Simulation summary

Compound, Case, Functional, Remark, Result
OH-terminated amorphous InGaZnO4 (6.9 OH nm⁻²), "band of the umbrella of CH3 bonded to Si (3 modes per cell) at the reacting site after the step O-H* + SiMe3(NMe2) → O-SiMe3* + HNMe2, 1.2 nm² per periodic cell", DFT-PBEsol, "not checked against measurements; one small patch, and a learned potential made the glass; the product may have lower forms; rough, from few k-points", total in-plane IR intensity per cell (both components added) 100 km/mol
(101) surface of α-cristobalite SiO2 with 4.9 Q³ silanols/nm², "band of the antisymmetric Si-Cl stretch of Cl bonded to Si (mixed with the skeletal bend at Si bonded to three Cl and O; 3 modes per cell) at the reacting site after the step Hf-O-H* + SiCl4 → Hf-O-SiCl3* + HCl (earlier: HfCl4 binds at O-H and loses Cl as HCl, then H2O replaces the grafted group's Cl with OH, releasing HCl (three times)), 1.6 nm² per periodic cell", rev-vdW-DF2, not checked against measurements; the product may have lower forms, "infrared intensity I⊥ (per cell, field perpendicular to the surface plane) 180 km/mol"
β-Si3N4(0001) with 6.0 OH/nm² and 6.0 NH/nm², "band of the rock of CH3 bonded to N (the 2nd highest in wavenumber of 3 such; 3 modes per cell) at the reacting site after the step O-H* + Hf(NMe2)4 → O-Hf(NMe2)3* + HNMe2, 1.5 nm² per periodic cell", DFT-PBEsol, "not checked against measurements; the product may have lower forms; rough, from few k-points", total in-plane IR intensity per cell (both components added) 3.0 km/mol
Si(110) covered with hydrogen except at the reacting site, "band of the Si-H stretch of SiH bonded to three Si (the higher in wavenumber of 2 such; one mode per cell) at the reacting site after the step SiH3CH3(g) → SiH3* + CH3* (at two bonded surface atoms (bare Si and bare Si)), 1.3 nm² per periodic cell", DFT-PBEsol, not checked against measurements; the product may have lower forms, "infrared intensity I⊥ (per cell, field perpendicular to the surface plane) 6.5 km/mol"
bare Ru(0001) surface, "band of the antisymmetric deformation of CH3 bonded to N (the lower in wavenumber of 2 such; 2 modes per cell) at the reacting site after the step Hf(NMe2)4 → Hf(NMe2)3* + NMe2*, 1.0 nm² per periodic cell", rev-vdW-DF2, not checked against measurements; the product may have lower forms, "infrared intensity I⊥ (per cell, field perpendicular to the surface plane) 0.7 km/mol"
"hydroxylated monoclinic HfO2(-111), with 2.3 terminal OH and 2.3 bridging OH per nm²", "band of the bend of OH bonded to two Hf (the lower in wavenumber of 2 such; 2 modes per cell) at the reacting site before the step O-H* + Si2Cl6 → O-Si(SiCl3)Cl2* + HCl (SiCl3 = trichlorosilyl), 1.3 nm² cell", DFT-PBEsol, "not checked against measurements; rough, from few k-points", total in-plane IR intensity per cell (both components added) 270 km/mol
"hydroxylated α-Al2O3(0001), with 15.3 bridging OH per nm²", "band of the C-C stretch of CH bonded to two C (mixed with the Si-C stretch of C bonded to two C and Si; bend of CH bonded to two C; the 3rd highest in wavenumber of 3 such; one mode per cell) at the reacting site after the step O-H* + SiPh(OMe)3 → O-SiPh(OMe)2* + MeOH, 1.4 nm² cell", DFT-PBEsol, "not checked against measurements; the product may have lower forms; rough, from few k-points", total in-plane IR intensity per cell (both components added) 47 km/mol
AlN(10-10) with 1 ML NH2 atop surface Al and 1 ML H atop surface N (one per site), "band of the bend of NH bonded to Al and Hf (mixed with the bend of NH bonded to three Al; the higher in wavenumber of 2 such; one mode per cell) at the reacting site before the step N-H* + N-Hf(NH2)3* → (N)2Hf(NH2)2* + NH3 (earlier: HfCl4 binds at N-H and loses Cl as HCl, then NH3 replaces the grafted group's Cl with NH2, releasing HCl (three times)), 0.9 nm² per periodic cell", rev-vdW-DF2, not checked against measurements, "infrared intensity I⊥ (per cell, field perpendicular to the surface plane) 72 km/mol"
clean AlAs(110), "band of the skeletal bend at C bonded to As and three C (mixed with the C-As stretch of AsH bonded to Al and C; bend of AsH bonded to Al and C; the higher in wavenumber of 2 such; one mode per cell) at the reacting site after the step AsH2C(CH3)3(g) → AsHC(CH3)3* + H* (at two bonded surface atoms (bare Al and bare As)), 1.4 nm² cell", rev-vdW-DF2, not checked against measurements; the product may have lower forms, "infrared intensity I⊥ (per cell, field perpendicular to the surface plane) 0.2 km/mol"
bare Ir(111) surface, "band of the antisymmetric C-H stretch of CH3 bonded to C (4 modes per cell) at the reacting site after the step ZnEt2 → ZnEt* + Et*, 1.0 nm² per periodic cell", DFT-PBEsol, not checked against measurements; the product may have lower forms, "infrared intensity I⊥ (per cell, field perpendicular to the surface plane) 13 km/mol"